When Al4CuPt5 in P4/mmm is calculated with DFT-HSE06, the formation energy is -1.00 eV per atom.

When LiPt8 in I4/mmm is calculated with SOGGA, the formation energy is -0.15 eV per atom.

We ran DFT-r2SCAN on Ta5C3As2 in R-3m and found that its formation energy is -0.66 eV per atom.

We ran SevenNet-l3i5 (machine-learned potential) on RuNi2Al3 in P-3m1 and found that its formation energy is -0.71 eV per atom.

We ran DFT-PBEsol on Co5Nb2Ni4W in Pmm2 and found that its formation energy is -0.20 eV per atom.

We ran DFT-PBEsol on ordered Mg0.4Cd0.4Zn0.2Se in Cm and found that its formation energy is -0.83 eV per atom.

We ran SOGGA on CdClSbSe2 in C2/m and found that its formation energy is -0.54 eV per atom.

We ran optPBE-vdW on ZrTi2PtSi4 in Pm (remark: doubtful: it includes the strain energy of another functional's geometry) and found that its formation energy is -0.54 eV per atom.